Simulation summary

Calculations on triclinic CuMn$_{7}$(PO$_{4}$)$_{12}$ (No. 1) with r²SCAN+U yield a distance between the nearest phosphorus and oxygen atoms of 1.51 Å, a distance between the nearest manganese and oxygen atoms of 1.85 Å and a distance between the nearest copper and oxygen atoms of 1.89 Å. With r2SCAN, we obtain for tetragonal Ag$_{12}$Al$_{3}$Sn (No. 123) a distance between the nearest silver and aluminum atoms of 2.85 Å, a NN Ag–Ag separation of 2.86 Å and a distance between the nearest silver and tin atoms of 2.90 Å. With r2SCAN, we obtain for tetragonal Ca$_{2}$Au$_{5}$Al$_{2}$ (No. 123) a distance between the nearest gold and aluminum atoms of 2.52 Å and a distance between the nearest calcium and gold atoms of 3.02 Å. Calculations on rhombohedral Ca$_{3}$HgBr$_{8}$ (No. 166) with r²SCAN+rVV10 yield a distance between the nearest mercury and bromine atoms of 2.84 Å and a distance between the nearest calcium and bromine atoms of 2.87 Å. Calculations on orthorhombic PdPt$_{14}$Zn (No. 38) with r2SCAN yield a NN Pt–Pt separation of 2.73 Å, a distance between the nearest platinum and zinc atoms of 2.74 Å and a distance between the nearest palladium and zinc atoms of 2.75 Å. With r2SCAN, we obtain for rhombohedral Tl$_{2}$BaNp$_{3}$O$_{12}$ (No. 166) a distance between the nearest neptunium and oxygen atoms of 1.84 Å, a distance between the nearest thallium and oxygen atoms of 2.73 Å and a distance between the nearest barium and oxygen atoms of 2.92 Å. With r2SCAN, we obtain for Ca2RhSnO6 (P21/c) a distance between the nearest rhodium and oxygen atoms of 1.99 Å, a distance between the nearest tin and oxygen atoms of 2.05 Å and a distance between the nearest calcium and oxygen atoms of 2.31 Å. With r2SCAN, we obtain for orthorhombic ZrCu$_{5}$Zn$_{7}$ (No. 44) a NN Cu–Cu separation of 2.42 Å, a distance between the nearest copper and zinc atoms of 2.46 Å and a distance between the nearest zirconium and zinc atoms of 2.90 Å. With r²SCAN+rVV10, we obtain for monoclinic Pb$_{5}$SnS$_{6}$ (No. 12) a distance between the nearest tin and sulfur atoms of 2.91 Å and a distance between the nearest lead and sulfur atoms of 2.95 Å. With r2SCAN, we obtain for orthorhombic RuRh$_{3}$Al$_{4}$ (No. 47) a distance between the nearest rhodium and aluminum atoms of 2.55 Å and a distance between the nearest ruthenium and aluminum atoms of 2.55 Å. With r2SCAN, we obtain for Fe2MnGa (Immm) a NN Fe–Fe separation of 2.55 Å and a distance between the nearest manganese and gallium atoms of 2.55 Å. With r2SCAN, we obtain for hexagonal CaMg$_{3}$Ni$_{2}$ (No. 191) a distance between the nearest magnesium and nickel atoms of 2.62 Å and a distance between the nearest calcium and nickel atoms of 2.93 Å. Calculations on tetragonal SrIn$_{3}$Ga (No. 107) with r2SCAN yield a distance between the nearest indium and gallium atoms of 2.64 Å and a distance between the nearest strontium and indium atoms of 3.64 Å. Calculations on orthorhombic iron diboride (No. 62) with r2SCAN yield a NN B–B separation of 1.73 Å and a distance between the nearest iron and boron atoms of 2.01 Å. With r²SCAN+U, we obtain for monoclinic Zn$_{2}$NiIrO$_{6}$ (No. 14) a distance between the nearest iridium and oxygen atoms of 1.91 Å, a distance between the nearest nickel and oxygen atoms of 1.99 Å and a distance between the nearest zinc and oxygen atoms of 1.99 Å. Calculations on trigonal Cs$_{3}$Ge$_{2}$Br$_{9}$ (No. 156) with r²SCAN+rVV10 yield a distance between the nearest germanium and bromine atoms of 2.49 Å and a distance between the nearest cesium and bromine atoms of 3.76 Å. With r2SCAN, we obtain for orthorhombic LaNiAl$_{4}$ (No. 63) a distance between the nearest nickel and aluminum atoms of 2.30 Å, a NN Al–Al separation of 2.60 Å and a distance between the nearest lanthanum and aluminum atoms of 3.11 Å. With r2SCAN, we obtain for orthorhombic Cr$_{5}$Mn$_{6}$Al (No. 65) a distance between the nearest chromium and manganese atoms of 2.60 Å and a distance between the nearest manganese and aluminum atoms of 2.68 Å. Calculations on cubic Cs$_{2}$KFeCl$_{6}$ (No. 225) with r²SCAN+U+rVV10 yield a distance between the nearest iron and chlorine atoms of 2.39 Å, a distance between the nearest potassium and chlorine atoms of 2.93 Å and a distance between the nearest cesium and chlorine atoms of 3.77 Å. With r2SCAN, we obtain for rhombohedral Sr$_{3}$CaZn$_{8}$ (No. 160) a NN Zn–Zn separation of 2.78 Å, a distance between the nearest calcium and zinc atoms of 3.29 Å and a distance between the nearest strontium and zinc atoms of 3.29 Å. Calculations on triclinic EuNp(PO$_{4}$)$_{2}$ (No. 2) with r²SCAN+U yield a distance between the nearest phosphorus and oxygen atoms of 1.53 Å, a distance between the nearest neptunium and oxygen atoms of 2.40 Å and a distance between the nearest europium and oxygen atoms of 2.44 Å. With r2SCAN, we obtain for Ti3Nb2Mo2 (C2/m) a distance between the nearest titanium and molybdenum atoms of 2.70 Å and a distance between the nearest niobium and molybdenum atoms of 2.77 Å. With r2SCAN, we obtain for VFe5Pt6 (Cmmm) a distance between the nearest iron and platinum atoms of 2.68 Å and a distance between the nearest vanadium and platinum atoms of 2.68 Å. Calculations on Rb2ThBr4F2 (C2/m) with r²SCAN+rVV10 yield a distance between the nearest thorium and fluorine atoms of 2.14 Å, a distance between the nearest rubidium and fluorine atoms of 2.86 Å and a distance between the nearest thorium and bromine atoms of 2.89 Å.